## (11-20)-oriented hexagonal CoRh surface (P-6m2), 7.9 Å film
PBEsol results
work function Φ: 4.51 eV

## PtPb4 (P4/nbm), (100) surface, 6.7 Å film
r2SCAN results
work function Φ: 3.59 eV

## Y4C4IBr3, isolated sheet
PBEsol results
remark: doubtful
work function Φ: 4.48 eV

## Zr2Cu, film, in (001) orientation,, about 11 Å thick, with Ti for the outermost Zr
PBEsol results
work function Φ: 3.85 eV